DFT results

VTa2NbC4 (vanadium tantalum niobium carbide) (R-3m)
functional: PBEsol
near-Fermi-level density of states (DOS, window half-width ≈ 0.4 eV): 0.384 states/eV per atom

Ti3FeIr2 intermetallic (P4/mmm), magnesium atom occupying a titanium lattice site (MgTi) (13-fold site), 8.33% Mg
functional: v2-sregTM
near-Fermi-level density of states (DOS, window half-width ≈ 0.4 eV): 0.696 states/eV per atom

Ti2AgAl3 intermetallic (R-3m), neutral silver vacancy (VAg), 24-atom cell
functional: r2SCAN+SOC
near-Fermi-level density of states (DOS, window half-width ≈ 0.4 eV): 0.503 states/eV per atom
largest orbital moment magnitude on any atom: 0.009 Bohr magnetons

In6Ga intermetallic (C2/m), neutral interstitial hydrogen (H_i), 28-atom cell
functional: PBEsol
near-Fermi-level density of states (DOS, window half-width ≈ 0.4 eV): 0.433 states/eV per atom

HfCo4Ag intermetallic (F-43m), copper atom occupying a silver lattice site (CuAg), 1 in 4
functional: vdW-DF-cx
near-Fermi-level density of states (DOS, window half-width ≈ 0.4 eV): 1.250 states/eV per atom
spin polarization near the Fermi level: -59.30 %
net spin magnetization integrated over the cell: 18.23 Bohr magnetons
maximum site-projected spin moment: 1.298 Bohr magnetons

NiVO4 (nickel vanadium oxide) (Imma)
functional: PBEsol
remark: doubtful: the moment doesn't fit the electron count, so bands are partly filled on this k-mesh
near-Fermi-level density of states (DOS, window half-width ≈ 0.4 eV): 0.521 states/eV per atom
spin polarization near the Fermi level: 7.59 %
maximum site-projected spin moment: 0.122 Bohr magnetons

Heusler Co2MnGa (Fm-3m)
functional: r2SCAN
near-Fermi-level density of states (DOS, window half-width ≈ 0.4 eV): 0.803 states/eV per atom
spin polarization near the Fermi level: 7.49 %
maximum site-projected spin moment: 3.041 Bohr magnetons
measured: ordered moment = 3 μB (L21, for Mn)

La4SnAsS2 (P2/m)
functional: LDA
near-Fermi-level density of states (DOS, window half-width ≈ 0.4 eV): 0.334 states/eV per atom

Ga4AlAsSb4 (R3m)
functional: rev-vdW-DF2
near-Fermi-level density of states (DOS, window half-width ≈ 0.4 eV): 0.054 states/eV per atom

NpS (Fm-3m), neutral Np vacancy, 32-atom cell
functional: PBEsol
near-Fermi-level density of states (DOS, window half-width ≈ 0.4 eV): 2.759 states/eV per atom
spin polarization near the Fermi level: 79.87 %
maximum site-projected spin moment: 3.342 Bohr magnetons

La3Pt4 (R-3), Co substituting for Pt (site 2 of 3), 1 in 16
functional: SOGGA
near-Fermi-level density of states (DOS, window half-width ≈ 0.4 eV): 0.513 states/eV per atom

Mn5Si3-type Zr5Si3 (P63/mcm), Ca substituting for Zr (15-fold site), 1 in 20
functional: HSE06
near-Fermi-level density of states (DOS, window half-width ≈ 0.4 eV): 0.368 states/eV per atom

Mg3Ni2In2 intermetallic (R-3m), neutral indium vacancy (VIn), 28-atom cell
functional: optPBE-vdW
remark: doubtful: this method may have relaxed the cell to another structure than the given one
near-Fermi-level density of states (DOS, window half-width ≈ 0.4 eV): 0.430 states/eV per atom

LaRu2In2B (lanthanum ruthenium indium boride) (P4/mmm)
functional: HSE06
near-Fermi-level density of states (DOS, window half-width ≈ 0.4 eV): 0.293 states/eV per atom

Nb4Mo3Ru7 intermetallic (P2/m)
functional: WC
near-Fermi-level density of states (DOS, window half-width ≈ 0.4 eV): 0.714 states/eV per atom

Pt2Pd8MgInGe2 (I4/mmm)
functional: LDA
near-Fermi-level density of states (DOS, window half-width ≈ 0.4 eV): 0.619 states/eV per atom

V2FePt6 intermetallic (P-62m), neutral antisite platinum on the vanadium sublattice (Pt_V), 27-atom cell
functional: PBEsol
remark: not the ground state
near-Fermi-level density of states (DOS, window half-width ≈ 0.4 eV): 0.881 states/eV per atom
spin polarization near the Fermi level: -8.10 %
maximum site-projected spin moment: 2.882 Bohr magnetons

Ga8N3P3Sb2 (Cm), iron atom occupying a gallium lattice site (FeGa) (site 3 of 8), 6.25% Fe
functional: r2SCAN
near-Fermi-level density of states (DOS, window half-width ≈ 0.4 eV): 0.094 states/eV per atom
spin polarization near the Fermi level: -12.31 %
net spin magnetization integrated over the cell: 3.93 Bohr magnetons
maximum site-projected spin moment: 3.231 Bohr magnetons

Co3Ga (Fm-3m), Ir substituting for Co (next to 8 Co), 1 in 24
functional: r2SCAN
near-Fermi-level density of states (DOS, window half-width ≈ 0.4 eV): 0.843 states/eV per atom
spin polarization near the Fermi level: -64.22 %
maximum site-projected spin moment: 2.057 Bohr magnetons

CuO (P42/mmc)
functional: r2SCAN
near-Fermi-level density of states (DOS, window half-width ≈ 0.4 eV): 0.567 states/eV per atom

V4ZnGeC2 (P-6m2), boron atom occupying a carbon lattice site (B_C), 1 in 8
functional: r2SCAN
near-Fermi-level density of states (DOS, window half-width ≈ 0.4 eV): 0.633 states/eV per atom

URu2Si2 (uranium ruthenium silicide) (C2/m), zirconium atom occupying a uranium lattice site (ZrU), 1 in 6
functional: r2SCAN
near-Fermi-level density of states (DOS, window half-width ≈ 0.4 eV): 0.583 states/eV per atom
spin polarization near the Fermi level: 5.08 %
net spin magnetization integrated over the cell: 2.024 Bohr magnetons
maximum site-projected spin moment: 2.184 Bohr magnetons

Fe26Ir intermetallic (Fm-3m)
functional: HSE06
near-Fermi-level density of states (DOS, window half-width ≈ 0.4 eV): 0.491 states/eV per atom
spin polarization near the Fermi level: -54.91 %
maximum site-projected spin moment: 2.981 Bohr magnetons

hexagonal Fe3Sn, indium atom occupying an iron lattice site (InFe), 1 in 18
functional: r2SCAN
near-Fermi-level density of states (DOS, window half-width ≈ 0.4 eV): 0.530 states/eV per atom
spin polarization near the Fermi level: -37.69 %
net spin magnetization integrated over the cell: 45.75 Bohr magnetons
maximum site-projected spin moment: 2.848 Bohr magnetons

CrPt6Ga intermetallic (P4/mmm), aluminum atom occupying a gallium lattice site (AlGa), 1 in 4
functional: PBEsol
near-Fermi-level density of states (DOS, window half-width ≈ 0.4 eV): 0.914 states/eV per atom
spin polarization near the Fermi level: 44.71 %
net spin magnetization integrated over the cell: 9.651 Bohr magnetons
maximum site-projected spin moment: 2.581 Bohr magnetons

Ta2W3S5Se5 (Cm), phosphorus atom occupying a selenium lattice site (PSe) (site 1 of 5), 1 in 15
functional: r2SCAN+D3(BJ)
near-Fermi-level density of states (DOS, window half-width ≈ 0.4 eV): 0.286 states/eV per atom

Ru7CoAl8 intermetallic (Cmmm)
functional: HSE06
near-Fermi-level density of states (DOS, window half-width ≈ 0.4 eV): 0.546 states/eV per atom

Y2Pt3Pd3 intermetallic (Pmmm), zinc atom occupying a platinum lattice site (ZnPt) (site 3 of 3), 1 in 12
functional: HSE06
near-Fermi-level density of states (DOS, window half-width ≈ 0.4 eV): 0.313 states/eV per atom

Ba2ScPd4Sn3 intermetallic (P-4m2)
functional: r2SCAN
near-Fermi-level density of states (DOS, window half-width ≈ 0.4 eV): 0.612 states/eV per atom

Ta2AlC MAX phase, zirconium atom occupying a tantalum lattice site (ZrTa), 6.25% Zr
functional: OFR2
near-Fermi-level density of states (DOS, window half-width ≈ 0.4 eV): 0.308 states/eV per atom

Nb2Cr intermetallic (I4/mmm), neutral interstitial hydrogen (H_i), 27-atom cell
functional: r2SCAN
near-Fermi-level density of states (DOS, window half-width ≈ 0.4 eV): 0.982 states/eV per atom

W2V2S5Se3 (P3m1), phosphorus atom occupying a sulfur lattice site (P_S) (site 1 of 5), 6.67% P
functional: rVV10
near-Fermi-level density of states (DOS, window half-width ≈ 0.4 eV): 0.275 states/eV per atom
spin polarization near the Fermi level: -17.20 %
net spin magnetization integrated over the cell: 2.689 Bohr magnetons
maximum site-projected spin moment: 0.828 Bohr magnetons